Simulation summary

Compound & Space group & Case & Functional & Remark & Result \\
\hline
nickel silicide (NiSi2) & Fm-3m & aluminum interstitial & RPBE & not checked against measurements; the real crystal may never be dilute in its defects & ΔEf relative to the most stable Al site (Ni-rich limit set by E_f = 0 for a native defect) 3.90 eV; ΔEf relative to the most stable Al site (Si-rich limit set by E_f = 0 for a native defect) 3.24 eV; ΔEf relative to the most stable Al site (midpoint chemical potentials) 3.57 eV \\
H-occupied O vacancy in amorphous Ga-Zn oxide with Ga:Zn = 1:1 & - & mean over 5 sites with 1 Ga + 3 Zn around the site & hybrid DFT (HSE06) & a learned potential made the glass; not checked against measurements & energy of reaction per H for incorporation of H from H2 gas into the vacancy, q = 0 before and +1 after filling, EF at CBM (negative = exothermic) -0.08 eV \\
α-cristobalite SiO2(101) with single silanols (one OH per surface Si) at 4.9 per nm² & - & reaction O-AlEt2* + NH3 → O-AlEt(NH2)* + C2H6 (co-reactant's ligand exchange; following O-H* + AlEt3 → O-AlEt2* + C2H6; the grafted Al is bonded to one O and one OH of the surface), 1.63 nm² cell & transition-state theory on rev-vdW-DF2//r²SCAN+rVV10 & r2SCAN+rVV10 missed its lab check on barriers & log10 of the reaction rate per free site in s⁻¹ from the gas at 1 Torr and 200 °C 4.5; log10 of the reaction rate per free site in s⁻¹ from the gas at 1 Torr and 300 °C 4.1; log10 of the reaction rate per free site in s⁻¹ from the gas at 1 Torr and 400 °C 3.8; log10 of the rate constant in s⁻¹ from the adsorbed state at 100 °C 3.7; log10 of the rate constant in s⁻¹ from the adsorbed state at 200 °C 5.6; log10 of the rate constant in s⁻¹ from the adsorbed state at 300 °C 6.8 \\
Zr2Si & I4/mcm & Zr on Si's site paired with one Si vacancy & RPBE + transition-state theory with r²SCAN vibrations & the same calculation in r2SCAN missed its lab check on diffusion in compounds & log10 of the defect diffusion coefficient along the c axis in cm²/s at 300 °C -18.8 \\
one Rh atom on a suspended 1H-MoS2 monolayer having a single upper-face S vacancy, with 2% biaxial tensile strain & - & where it lands from below & r²SCAN+rVV10 & - & Bader effective charge of Rh, positive for electron loss 0.30 e; Hirshfeld magnetic moment of Rh 0.72 μ_B; total spin magnetic moment 1 μ_B; nearest-neighbor Rh–S distance 2.25 angstrom; nearest-neighbor Rh–Mo distance 2.68 angstrom \\
hydroxyl-covered (0001) face of alpha-Al2O3 bearing 15.3 bridged OH groups per square nanometre & - & C atom (bonded to 3 H and O; one of 4 alike) of intact adsorbed Hf(OMe)4, coverage 0.73 per nm² & r²SCAN ΔSCF on r²SCAN+rVV10 geometries & not checked against measurements & C 1s binding energy shift relative to C bonded to 3 H and O in gas-phase Hf(OMe)4 -2.05 eV; initial-state part of the C 1s shift (relative to C bonded to 3 H and O in gaseous Hf(OMe)4) -1.19 eV; final-state (screening) part of the C 1s shift (relative to C bonded to 3 H and O in gaseous Hf(OMe)4) -0.86 eV \\
Ru(EtCp)2 adsorbed on bare AlN(10-10) & - & coverage 0.59 per nm², intact & rev-vdW-DF2//r²SCAN+rVV10 & not checked against measurements; partly dissociated, with a bond stretched by over 18% & adsorption energy, defined as E(adsorbate/surface) − E(surface) − E(free adsorbate) -1.47 eV \\
free-standing (-101) slab of monoclinic (P21/c) HfO2 with 8 cation layers & - & with 3 × (O replaced by 2 F) on each face per 35 Å² cell & r²SCAN+rVV10 & not checked against measurements & cation interlayer relaxation Δd_1,2 vs. bulk (counted from the surface inward, top and bottom averaged) 9.5 %; cation interlayer relaxation Δd_2,3 vs. bulk (counted from the surface inward, top and bottom averaged) 2.4 %; cation interlayer relaxation Δd_3,4 vs. bulk (counted from the surface inward, top and bottom averaged) -0.8 %; cation interlayer relaxation Δd_4,5 vs. bulk (counted from the surface inward, top and bottom averaged) -0.7 % \\
BCl3/Mo(110), clean surface & - & coverage 0.89 per nm², intact & rev-vdW-DF2 & the same calculation in r2SCAN+rVV10 missed its lab check; at best metastable, as a reacted form is lower in r2SCAN+rVV10 & adsorption energy, defined as E(adsorbate/surface) − E(surface) − E(free adsorbate) -2.15 eV \\
gaseous N2H & - & name: diazenyl radical & ωB97X-D3(BJ) & the neutral has a lower form & Hirshfeld atomic charge of the N with no bonds to H -0.08 e; stockholder (Hirshfeld) charge on the NH group 0.08 e; net Hirshfeld spin on the nitrogen centre with no bonded hydrogen neighbours 0.65; spin population (Hirshfeld) of the NH moiety 0.35 \\
polar Pca2₁ Hf0.5Zr0.5O2 with cation-site fractions of 12.5% Gd and 12.5% Nb & - & stress-free, one quasi-random Hf12Zr12Gd4Nb4O64 cell, single domain, axis 1 the long one and 3 along the polarization as counted from fluorite & r²SCAN+rVV10 & not checked against measurements & C11 326 GPa; C22 368 GPa; C33 347 GPa; C23 117 GPa; C13 93 GPa; C12 126 GPa \\
water-solvated [Zr(NO3)(OH)3(H2O)2] complex & - & distorted octahedral, singlet, ligand bound by 1 O; ligand, in any protonation state: nitrate & ωB97M-V/SMD//B3LYP-D4 with no outer waters & - & highest occupied MO energy -10.683 eV; lowest virtual orbital energy εL (possibly a diffuse state) 0.533 eV; ΔG_solv (implicit solvent) -165.2 kJ/mol; dipole moment μ 12.64 D \\